- the gas-phase dissociative electron attachment e⁻ + VBr4 → VBr3 + Br⁻: r2SCAN-D4//ωB97X-D3(BJ) (remark: not checked against measurements) thermodynamic energy threshold E<sub>thr</sub> at 0 K -0.45 eV
- amorphous SiO<sub>2</sub> with 4.1×10¹⁴ OH/cm², reaction [C2H3O2]* + MoOF4 → F* + [C2H3O2]MoOF3 at a full inhibitor layer of acetic acid (bound by AcOH + OH* → C2H3O2* + H2O; 3.4 per nm²), 1.45 nm² cell, gas at 10 Pa: transition-state theory on r2SCAN+rVV10 (remark: not checked against measurements; from a constrained structure, not a true saddle; one patch of a glass that a learned potential made; the slab has a lower form; with estimated vibrations) Arrhenius activation energy of the reaction from the adsorbed state at 400 °C 0.67 eV, log10(A / s⁻¹) for the reaction from the adsorbed state at 400 °C 13.2, log10 k<sub>fwd</sub> (k<sub>fwd</sub> in s⁻¹, adsorbed reactant) at 400 °C 8.3, lg(k<sub>rev</sub>/s⁻¹), T = 400 °C 7.3, log10 of the reactive sticking coefficient at 400 °C -1.3
- hydroxylated (111)-oriented slab of bixbyite In<sub>2</sub>O<sub>3</sub> with 3.4 bridged OH groups per nm², C atom (in CH3O3S; bonded to 3 H and S) of the adsorbed product of the step OH* + MeSO3H → O3SMe* + H2O, coverage 0.56 per nm²: r2SCAN+rVV10 (remark: the product may have lower forms) C–H bond length 1.09 angstrom, C–S bond length 1.76 angstrom, z coordinate relative to the highest non-hydrogen atom of the slab without adsorbate 2.8 angstrom
- gaseous C2H5Cl⁻, doublet, in loosely held pieces, anion of: chloroethane: ωB97X-D3(BJ) zero-point vibrational energy 1.641 eV, min. harmonic vib. freq. 57 cm^-1, largest harmonic wavenumber 3242 cm^-1